DFT results

Within r²SCAN+rVV10, the reaction PH3(g) + H* → PH2* + H2(g) (exchange with a surface group; the two bonds swap partners) at a surface Si atom that is rebonded to a step on H-covered Si(001)-2×1 with rebonded SB steps (4.73 nm² cell) is found to have a ΔE_ZPE of the intrinsic activation barrier (adsorbed state → TS) of -0.10 eV, a change in the transition-state energy on including ZPE, versus separated reactants of -0.05 eV, a zero-point vibrational contribution to ΔE_ads in the pre-reaction state of 0.05 eV and a ZPE correction to the reaction energy, separated reactants → separated products of -0.10 eV.

Within r²SCAN+rVV10, the etch step (*O)3Si(OH) + HF(g) → (*O)2SiF(OH) + *OH (HF breaking the Si-O back bond, with a neighbouring group of the surface as the proton's relay) on amorphous SiO2 surface bearing 4.1 OH per square nanometre (starting geometry around one Si atom: Si-O bonds of 1.59, 1.61, 1.64 and 1.65 Å, in a cell of 1.45 nm²) (remark: one patch of a glass that a learned potential made; one site of one small amorphous model; the surface is metastable, as it has a lower form) is found to have a change in zero-point energy from the adsorbed state to the transition state of 0.01 eV, a difference in zero-point vibrational energy between the transition state and the separated reactants of 0.07 eV, a change in zero-point energy on adsorption, before reaction of 0.07 eV and a reaction ZPE change, ΔZPE_rxn (product minus separated reactants) of 0.06 eV.